DFT results

## orthorhombic KSr₂GaO₄ [Cmcm, no. 63]
r2SCAN shifted to the HSE06 gap results
direct absorption onset at α = 1 μm⁻¹: 4.17 eV
computed blueshift of the absorption onset from the bandgap: 0.31 eV
direct absorption onset at α = 10 μm⁻¹: 5.21 eV
optical absorption coefficient for vertical transitions at a wavelength of 589 nm: 0.00 per μm
maximum theoretical PV efficiency for a 0.5-micrometer-thick absorber (direct absorption only): 0.0 %